{"compound": "BaPbO2", "space_group": "Pma2", "method": "rev-vdW-DF2", "longest O–neighbour distance in the first coordination sphere [Å]": 2.246}
{"compound": "WNiO4", "space_group": "P2/c, no. 13", "system": "uniaxial [100] strain of +1%", "method": "r²SCAN", "remark": "not the ground state", "longest O–neighbour distance in the first coordination sphere [Å]": 2.120, "average transverse strain [%]": -0.294}
{"compound": "Al3GaO6", "space_group": "Cm, no. 8", "system": "-1.5% (001) biaxial strain", "method": "GGA-PBEsol", "longest O–neighbour distance in the first coordination sphere [Å]": 2.039, "strain component in the direction normal to (001) [%]": 0.925}
{"compound": "NbYO4", "space_group": "Cmmm, no. 65", "method": "GGA-PBEsol", "longest O–neighbour distance in the first coordination sphere [Å]": 2.045}
{"compound": "SrCaZr2O6", "space_group": "Imm2", "system": "at 20 GPa", "method": "DFT-LDA", "longest O–neighbour distance in the first coordination sphere [Å]": 2.210, "ΔV/V [%]": -9.127}
{"compound": "GaAlO3", "space_group": "Cm", "system": "-2% biaxial strain in the (001) plane", "method": "GGA-PBEsol", "longest O–neighbour distance in the first coordination sphere [Å]": 2.050, "strain component in the direction normal to (001) [%]": 1.318}
{"compound": "TiSiO4", "space_group": "P2, no. 3", "system": "-1.5% (100) biaxial strain", "method": "GGA-PBEsol", "longest O–neighbour distance in the first coordination sphere [Å]": 1.813, "strain component in the direction normal to (100) [%]": -0.100}
{"compound": "AlScO3", "space_group": "Cm, no. 8", "system": "+1% (100) biaxial strain", "method": "GGA-PBE", "longest O–neighbour distance in the first coordination sphere [Å]": 2.187, "strain component in the direction normal to (100) [%]": -1.085}
{"compound": "MoNbV2O8", "space_group": "Cmmm, no. 65", "system": "+1% (100) biaxial strain", "method": "GGA-PBE", "longest O–neighbour distance in the first coordination sphere [Å]": 2.042, "strain component in the direction normal to (100) [%]": -0.327}
{"compound": "SiO2", "space_group": "Ima2, no. 46", "system": "+2% (001) biaxial strain", "method": "GGA-PBEsol", "longest O–neighbour distance in the first coordination sphere [Å]": 1.632, "strain component in the direction normal to (001) [%]": 0.690}
{"compound": "Na4TeO5", "space_group": "P-1, no. 2", "method": "GGA-PBEsol", "longest O–neighbour distance in the first coordination sphere [Å]": 2.090}
{"compound": "RuTiO4", "space_group": "Pmn2_1, no. 31", "system": "uniaxial [001] strain of -2.25%", "method": "GGA-PBEsol", "longest O–neighbour distance in the first coordination sphere [Å]": 1.978, "average transverse strain [%]": 0.920}
{"compound": "GeSiO4", "space_group": "Cmmm", "system": "+1% biaxial strain in the (001) plane", "method": "GGA-PBEsol", "longest O–neighbour distance in the first coordination sphere [Å]": 1.952, "strain component in the direction normal to (001) [%]": -0.562}
{"compound": "CeRbOSe", "space_group": "Pmm2, no. 25", "system": "+1.2% (001) biaxial strain", "method": "GGA-PBEsol", "longest O–neighbour distance in the first coordination sphere [Å]": 2.188, "strain component in the direction normal to (001) [%]": -1.821}
{"compound": "Sn3GeO8", "space_group": "P2", "system": "+1% uniaxial strain along [010]", "method": "GGA-PBEsol", "longest O–neighbour distance in the first coordination sphere [Å]": 2.164, "average transverse strain [%]": -0.310}
{"compound": "VNbO4", "space_group": "Cmmm, no. 65", "system": "+0.75% (001) biaxial strain", "method": "GGA-PBEsol", "remark": "not the ground state", "longest O–neighbour distance in the first coordination sphere [Å]": 2.010, "strain component in the direction normal to (001) [%]": -0.788}
{"compound": "NbTaO5", "space_group": "P2/m, no. 10", "system": "uniaxial [010] strain of -0.75%", "method": "GGA-PBEsol", "longest O–neighbour distance in the first coordination sphere [Å]": 1.919, "average transverse strain [%]": -0.234}
{"compound": "NbTaV2O8", "space_group": "C2/m, no. 12", "system": "+1.5% (100) biaxial strain", "method": "DFT-LDA", "longest O–neighbour distance in the first coordination sphere [Å]": 2.007, "strain component in the direction normal to (100) [%]": -2.031}
{"compound": "CuGaO2", "space_group": "Cmc21", "method": "GGA-PBEsol", "longest O–neighbour distance in the first coordination sphere [Å]": 2.090}
{"compound": "Sn2ZnMgO6", "space_group": "Pm, no. 6", "system": "uniaxial [010] strain of +0.5%", "method": "GGA-PBEsol", "longest O–neighbour distance in the first coordination sphere [Å]": 2.274, "average transverse strain [%]": -0.215}
{"compound": "NaHSeO4", "space_group": "P21/c", "system": "+2.4% uniaxial strain along [001]", "method": "r²SCAN", "longest O–neighbour distance in the first coordination sphere [Å]": 1.651, "average transverse strain [%]": -0.677}
{"compound": "monoclinic WO3", "space_group": "P2_1/c, no. 14", "system": "uniaxial [100] strain of -0.8%", "method": "GGA-PBE", "longest O–neighbour distance in the first coordination sphere [Å]": 1.995, "average transverse strain [%]": 0.294}
{"compound": "Sn2PO4Cl", "space_group": "Ama2, no. 40", "system": "+0.8% (001) biaxial strain", "method": "GGA-PBEsol", "longest O–neighbour distance in the first coordination sphere [Å]": 1.569, "strain component in the direction normal to (001) [%]": -0.475}
{"compound": "V2Zn3O8", "space_group": "Cmce, no. 64", "system": "+1.6% (100) biaxial strain", "method": "r²SCAN", "longest O–neighbour distance in the first coordination sphere [Å]": 2.203, "strain component in the direction normal to (100) [%]": -1.502}